ZnRhF5 (C2/c), interstitial Zn
functional: r2SCAN with HSE06 band edges
remark: further charges may be stable
zero-phonon line for hole capture in charge state +1: 1.90 eV
lattice relaxation energy for hole capture by the +1 charge state: 0.80 eV
average phonon energy ⟨ħω⟩ for hole trapping at a defect of charge +1: 45 meV
lower bound on the electron–phonon coupling strength (Huang–Rhys S) for hole capture at defect charge +1: 17.8
crossing-point barrier for nonradiative multiphonon hole capture by the center in charge state +1: 0.37 eV
vertical emission energy for radiative hole capture by the +1 state: 1.10 eV

tetragonal Be2SrN2 (I4/mcm), Si_N
functional: r2SCAN with HSE06 band edges
zero-phonon line for hole capture in charge state -1: 2.42 eV
lattice relaxation energy for hole capture by the -1 charge state: 0.66 eV
average phonon energy ⟨ħω⟩ for hole trapping at a defect of charge -1: 67 meV
lower bound on the electron–phonon coupling strength (Huang–Rhys S) for hole capture at defect charge -1: 9.9
crossing-point barrier for nonradiative multiphonon hole capture by the center in charge state -1: 1.18 eV
vertical emission energy for radiative hole capture by the -1 state: 1.76 eV

monoclinic InTe2Se(10-1) surface (P21/m), TeSe termination above Te
functional: r2SCAN+rVV10
direction-averaged surface stress (tensile positive): 0.5 N/m

hexagonal Al3Ni2Nd (P6/mmm), V_Ni (q = 0), Ni-rich
functional: r2SCAN meta-GGA
unrelaxed defect formation energy: 1.48 eV
change in total magnetic moment excluding 4f moments: 0.0 μ_B

tetragonal BiOCl, F_O
functional: HSE06 hybrid DFT
E(+1/0) - E_VBM: 3.58 eV
E_CBM - E(+1/0): 0.00 eV

trigonal Mo3SeCl7 (P3m1)
functional: r2SCAN+U+rVV10
layer exfoliation energy: 13.0 meV/Å^2
E_exfoliation: 55 meV/atom
electrostatic potential step across the monolayer: 0.15 eV
layer thickness z_max − z_min from atomic coordinates: 3.02 Å

monoclinic BaAs2O6 (C2/c), K_Ba, at the allowed chemical potentials that minimize its formation energy
functional: r2SCAN with HSE06 band edges
remark: further charges may be stable
ΔH_f (E_F = E_VBM + E_g/2): 0.34 eV

trigonal PdAs2O6(0001) surface (P-31m), a half-occupied layer of Pd termination above 3 O
functional: r2SCAN meta-GGA
calculated surface gap: 0.85 eV

Hf0.875Ti0.125O2 (P21/c), chemically disordered alloy
functional: r2SCAN meta-GGA
mean nearest-neighbour Hf–O distance: 2.14 Å
mean nearest-neighbour Ti–O distance: 2.08 Å

Ba4Hf3O10 (I4/mmm), interstitial O
functional: HSE06 hybrid DFT
E(0/-2) - E_VBM: 2.53 eV
E_CBM - E(0/-2): 2.66 eV

tilasite (CaMgAsO4F), Mn_Mg
functional: DD-RSH-CAM
E(+2/+1) - E_VBM: 1.40 eV
E_CBM - E(+2/+1): 7.43 eV
E(+1/0) - E_VBM: 3.62 eV
E_CBM - E(+1/0): 5.22 eV

tetragonal Sr2BaF6 (I4/mmm), V_F, Wyckoff 4d, x = 0, y = 0.5, z = 0.25
functional: r2SCAN with HSE06 band edges
remark: further charges may be stable
N_unpaired (q = +1): 0.00
N_unpaired (q = 0): 1
N_unpaired (q = -1): 0.00

cubic TaC(110) surface, TaC termination above TaC
functional: r2SCAN meta-GGA
vertical relaxation of surface tantalum (negative towards the centre of the slab): -0.18 Å
vertical relaxation of surface carbon (negative towards the centre of the slab): 0.01 Å

low-temperature monoclinic BiBaO3(001) surface (P21/c), O termination above 2 Ba, from the bulk band edges
functional: r2SCAN meta-GGA
conduction band minimum below the vacuum level: 2.34 eV

cubic PuB6(111) surface (Pm-3m), 3 B termination above Pu
functional: r2SCAN meta-GGA
on-site magnetic moment μ of the outermost Pu atoms: 4.84 μ_B

orthorhombic La2Se2S(010) surface (Cmc21), Se termination above La, from the bulk band edges
functional: HSE06 hybrid DFT
conduction band minimum below the vacuum level: 4.57 eV

trigonal Al2Mg2Se5 (P-3m1), Mg_Al
functional: DD-RSH-CAM
remark: further charges may be stable
E(0/-1) - E_VBM: 0.56 eV
E_CBM - E(0/-1): 2.14 eV

monoclinic PdH2S4O14(101) surface (P21/c), O (out of SO3) termination above H, SO (out of SO3), a half-occupied layer of O, a half-occupied layer of O, O, a half-occupied layer of O, 2 O (out of SO3), S, H, Pd, S, SO2 (out of SO3) and 2 O
functional: r2SCAN+rVV10
calculated surface gap: 1.47 eV

La2MoO5 (I4/m), (101) surface, ending in O over La
functional: r2SCAN+U
on-site magnetic moment μ of the outermost Mo atoms: 0.25 μ_B

Li2Ba2SbAs (P-6m2), As vacancy
functional: r2SCAN+rVV10 with HSE06 band edges
ZPL position for electron capture by a center of charge +2: 0.89 eV
relaxation energy for electron capture in charge state +2: 0.31 eV
average phonon energy ⟨ħω⟩ for electron trapping at a defect of charge +2: 23 meV
Huang–Rhys factor S (lower bound, electron capture, q = +2): 13.3
classical NMP barrier (e⁻ capture, initial charge state +2): 0.28 eV
PL peak position for radiative electron capture by the +2 charge state: 0.59 eV

2H-MoS2, Co_Mo
functional: r2SCAN+rVV10 with HSE06 band edges
ZPL position for electron capture by a center of charge 0: 0.80 eV
relaxation energy for electron capture in charge state 0: 0.11 eV
average phonon energy ⟨ħω⟩ for electron trapping at a defect of charge 0: 27 meV
Huang–Rhys factor S (lower bound, electron capture, q = 0): 4.1
classical NMP barrier (e⁻ capture, initial charge state 0): 1.06 eV
PL peak position for radiative electron capture by the 0 charge state: 0.69 eV

Ge2As2Se5 (P-3m1)
functional: HSE06 hybrid DFT
calculated monolayer band gap: 0.80 eV

Si, Ge_Si–Co_i
functional: HSE06 hybrid DFT
remark: shallow levels aren't counted
most favorable charge state for all E_F from VBM to CBM: 1 e

orthorhombic ZrCaO3 (Pnma), V_Ca (q = 0), Ca-rich
functional: r2SCAN meta-GGA
unrelaxed defect formation energy: 11.03 eV
Δμ_tot: 2 μ_B

tetragonal Ba2O (P4/nmm)
functional: r2SCAN+rVV10
E_form: -1.83 eV atom⁻¹

anti-post-perovskite V3PN(130) surface, P termination above V
functional: r2SCAN meta-GGA
electron work function: 4.08 eV

SbI3 (R-3)
functional: r2SCAN+rVV10
layer exfoliation energy: 12.7 meV/Å^2
E_exfoliation: 76 meV/atom
depth of the monolayer valence band maximum below the vacuum level: 6.30 eV

cubic Zr2CuS4(111) surface (Fd-3m), a half-occupied layer of Zr termination above Cu
functional: r2SCAN meta-GGA
electron work function: 3.85 eV

orthorhombic La5Ge6 (Cmmm), migration of the germanium vacancy, path: the easiest
functional: r2SCAN on a learned potential's paths
migration energy: 0.91 eV

triclinic RbSb2PO12S2(001) surface (P-1), a half-occupied layer of O termination above S, 2 O, a half-occupied layer of O and Rb
functional: r2SCAN meta-GGA
vertical relaxation of surface oxygen (negative towards the centre of the slab): -0.05 Å

rhombohedral ordered Sr0.5Ca0.5F2(0001) surface (R-3m), F termination above Sr, from the bulk band edges
functional: r2SCAN meta-GGA
E_vac − E_VBM: 8.21 eV

CuAg5 (P4/mmm), (100) surface, ending in 3 Ag over CuAg2
functional: r2SCAN meta-GGA
electron work function: 4.21 eV